Computed values

Within the learned potential PET-OMATPES, at its own relaxed structure and not DFT's, SrMnN₂ in No. 129 is found to have a volume after relaxation with a machine learning potential of 13.47 A^3/atom, a ML-potential energy of formation for structures optimised with the same potential of -0.770 eV per atom and a formation energy with respect to competing phases, with relaxations and energies from the same ML interatomic potential of 65 meV/atom.

Within GGA-PBEsol, Co₂Be(211) surface in No. 140 is found to have an E_surf of 2.80 J/m².

Ga₃VO₇ in No. 160 was studied in r2SCAN meta-GGA, where its computed bandgap equals 3.72 eV.

CoMn₄FeN₄(100) surface in No. 65 was studied in r2SCAN meta-GGA, where its E_surf equals 0.91 J/m².

Within r2SCAN meta-GGA, BaPd₃Si₅ in No. 11 is found to have a ΔHf of -0.50 eV per atom.

MgAu₂S₂ in No. 122 was studied in r2SCAN+rVV10, where its ΔHf equals -0.59 eV per atom.

Within r2SCAN meta-GGA, Cu₄IrO₄ in No. 71 is found to have a mean atomic volume of 12.3 A^3/atom.

Within r2SCAN meta-GGA, Mn₇C in No. 10 is found to have a total magnetic moment per atom of 0.06 μ_B/atom.

Within r2SCAN+rVV10, MoMnSb2 in Pnnm is found to have a mean atomic volume of 19.6 A^3/atom.

Within r2SCAN meta-GGA, Ga₂AlB₃ in No. 2 is found to have a total magnetic moment per atom of 0.00 μ_B/atom.

VRuAs(210) surface in No. 216 was studied in r2SCAN meta-GGA (remark: may be polar), where its E_surf equals 2.01 J/m².

Cu₂GeSb₂S₆(112) surface in No. 112 was studied in r2SCAN+rVV10 (remark: may be polar), where its E_surf equals 0.49 J/m².

Within r2SCAN+rVV10, ordered Sr₀.₅Ca₀.₅AuAs in No. 51 is found to have a bulk modulus B0 of 69 GPa.

Mo₃GaC₂ in No. 194 was studied in r2SCAN meta-GGA, where its mean atomic volume equals 12.1 A^3/atom.

Ga7Ge2 in P-1 was studied in r2SCAN meta-GGA, where its mean atomic volume equals 20.5 A^3/atom.

Within r2SCAN+U+rVV10, Cu₄PtO₅ in No. 66 is found to have a mean atomic volume of 11.1 A^3/atom.

Within r2SCAN meta-GGA, CsAuCd₂ in No. 160 is found to have a density of 6.66 g cm⁻³, a decomposition energy ΔEd (compound minus competing phases) of -7 meV/atom, a cohesion energy of 1.79 eV per atom and a DOS at the Fermi level of 0.40 per eV per atom.

VWN₃ in No. 26 was studied in r2SCAN+rVV10, where its density equals 9.56 g cm⁻³, its decomposition energy ΔEd (compound minus competing phases) equals 69 meV/atom, its cohesion energy equals 6.36 eV per atom and its DOS at the Fermi level equals 0.02 per eV per atom.

LiSr3Ni2N3 in Cccm was studied in r2SCAN meta-GGA, where its ΔHf equals -0.63 eV per atom.

MnTi₂GeO₆ in No. 148 was studied in r2SCAN+U, where its total magnetic moment per atom equals 0.00 μ_B/atom.

Within r2SCAN+rVV10, Ag₄NiTe₄ in No. 215 is found to have a mean atomic volume of 26.0 A^3/atom.

Within r2SCAN+U, NiAlTaO₆ in No. 163 is found to have a ΔHf of -2.39 eV per atom.

β-PbF₂ was studied in AFQMC on cohesion (with the RPA's size correction), where its atomisation energy per atom calculated with AFQMC equals 4.18 eV per atom and its fraction of the cohesive energy due to electron correlation equals 40 %. Measurements on PbF2 (PbCl2 type, Pnma) find a cohesive energy of 244.2 kcal/mol.

Within r2SCAN meta-GGA, ReB in Cmcm is found to have a ΔHf of -0.08 eV per atom.

Ba₅Zr₂P₃ in No. 2 was studied in r2SCAN meta-GGA (remark: the magnetic order is undecided), where its max. atomic moment equals 0.07 μ_B, its Js equals 0.01 T and its unsigned degree of spin polarisation at EF equals 3 %.

Within r2SCAN+rVV10, Ni₂MoSe₅ in No. 187 (remark: the magnetic order is undecided) is found to have a max. atomic moment of 0.39 μ_B, a Js of 0.07 T, an unsigned degree of spin polarisation at EF of 0.00 % and an energetic preference for ferromagnetism over the lowest-lying alternative ordering of 0.0 meV per magnetic atom.

Sr2Cu2IrO5 in C2/c was studied in r2SCAN meta-GGA, where its mean atomic volume equals 13.8 A^3/atom.

Within r2SCAN meta-GGA, NiBe₃ in No. 221 is found to have a mean atomic volume of 8.4 A^3/atom.

Within r2SCAN meta-GGA, BiFeO₃ in No. 9 is found to have an energetic preference for ferromagnetism over the lowest-lying alternative ordering of -209 meV per magnetic atom.

MnPd(012) surface in No. 14 was studied in r2SCAN meta-GGA, where its work function φ equals 4.33 eV.

Within r2SCAN+rVV10, ZnSnO in No. 160 is found to have a total magnetic moment per atom of 0.00 μ_B/atom.

Within r2SCAN meta-GGA, Y₂Mg₄C₃Se in No. 164 is found to have a density of 4.04 g cm⁻³, a decomposition energy ΔEd (compound minus competing phases) of 88 meV/atom and a cohesion energy of 4.53 eV per atom.